Calculated properties

With PET-MAD-S 1.6 (machine-learned potential), we obtain for orthorhombic WTa<sub>2</sub>CN<sub>2</sub> (space group Amm2, no. 38) (under biaxial strain of +2.4% in the (100) plane) a strain energy of 23.64 meV per atom and a mean in-plane stress σ<sub>∥</sub> (positive = tensile) of 14.51 GPa.
With Stillinger-Weber (force field), we obtain for zinc-blende GaN (space group F-43m) (+0.8% biaxial strain in the (001) plane) a strain energy of 1.486 meV per atom and a mean in-plane stress σ<sub>∥</sub> (positive = tensile) of 2.578 GPa.
Calculations on rhombohedral Zn<sub>7</sub>S<sub>4</sub>Se<sub>3</sub> (space group R3m, no. 160) (under biaxial strain of +0.75% in the (0001) plane) with Stillinger-Weber (force field) yield a strain energy of 0.984 meV per atom and a mean in-plane stress σ<sub>∥</sub> (positive = tensile) of 0.990 GPa.
Calculations on orthorhombic Mo<sub>2</sub>W (space group Fmmm, no. 69) (uniaxial [001] strain of -2%) with EAM (force field) yield a strain energy of 6.873 meV per atom and a uniaxial stress (+ tensile, − compressive) of -6.944 GPa.
Calculations on marcasite iron(II) disulfide (uniaxial [001] strain of +1.6%, laterally clamped) with DFT-LDA yield a strain energy of 3.400 meV per atom and a uniaxial stress (+ tensile, − compressive) of 5.506 GPa.
With DFT (PBEsol), we obtain for Li2Ba2Cd3Sn3 (space group Cm) (-2.25% biaxial strain in the (100) plane) (remark: doubtful: the k-mesh, or the interpolation on it, may be too coarse) a strain energy of 3.558 meV per atom and a mean in-plane stress σ<sub>∥</sub> (positive = tensile) of -0.686 GPa.
Calculations on Mg5In2 (space group C2/m) (+1% biaxial strain in the (100) plane) with PET-MAD-S 1.6 (machine-learned potential) (remark: doubtful) yield a strain energy of 1.102 meV per atom and a mean in-plane stress σ<sub>∥</sub> (positive = tensile) of 0.772 GPa.
With r2SCAN+rVV10, we obtain for 1T-hafnium diselenide (space group P-3m1, no. 164) (shear strain of +4.5% between the [11-20] and [0001] directions) a strain energy of 1.758 meV per atom and a shear stress τ of 0.487 GPa.
With PET-OMAD-S (machine-learned potential), we obtain for hexagonal MgTl<sub>3</sub> (space group P6<sub>3</sub>/mmc, no. 194) (uniaxial [11-20] strain of -3%) a strain energy of 1.582 meV per atom and a uniaxial stress (+ tensile, − compressive) of -0.698 GPa.
With MACE-MPA-0 (machine-learned potential), we obtain for rhombohedral Ta<sub>3</sub>Zr<sub>2</sub>C<sub>5</sub> (space group R-3m, no. 166) (under biaxial strain of -1.2% in the (0001) plane) a strain energy of 6.870 meV per atom and a mean in-plane stress σ<sub>∥</sub> (positive = tensile) of -7.806 GPa.
Calculations on trigonal SnScGeSbSe<sub>5</sub> (space group P3m1, no. 156) (under biaxial strain of +2% in the (0001) plane, other dimensions fixed) with optB88-vdW (remark: doubtful: it includes the strain energy of another functional's geometry) yield a strain energy of 7.087 meV per atom.
Calculations on Hg7SeSTe5 (space group Cm, monoclinic) (+0.75% biaxial strain in the (001) plane) with PET-OMAD-S (machine-learned potential) yield a strain energy of 0.802 meV per atom and a mean in-plane stress σ<sub>∥</sub> (positive = tensile) of 0.523 GPa.
With PET-OMat-S (machine-learned potential), we obtain for rhombohedral AgLi<sub>3</sub>Nd<sub>2</sub> (space group R-3m, no. 166) (uniaxial [0001] strain of +3%) a strain energy of 2.053 meV per atom and a uniaxial stress (+ tensile, − compressive) of 0.829 GPa.
Calculations on orthorhombic HfCuNaSe<sub>3</sub> (space group Pnma, no. 62) (uniaxial [001] strain of +3.6%, laterally clamped) with DFT (PBEsol) yield a strain energy of 8.032 meV per atom and a uniaxial stress (+ tensile, − compressive) of 3.278 GPa.
Calculations on orthorhombic VMoC<sub>2</sub> (space group Pmma, no. 51) (under biaxial strain of +1% in the (010) plane) with PET-MAD-S 1.6 (machine-learned potential) yield a strain energy of 4.055 meV per atom and a mean in-plane stress σ<sub>∥</sub> (positive = tensile) of 6.447 GPa.
Calculations on monoclinic ordered In<sub>0.2</sub>Ga<sub>0.8</sub>As<sub>0.5</sub>Sb<sub>0.5</sub> (space group Cm, no. 8) (under biaxial strain of +2% in the (001) plane) with DFT (PBEsol) (remark: doubtful) yield a strain energy of 6.136 meV per atom.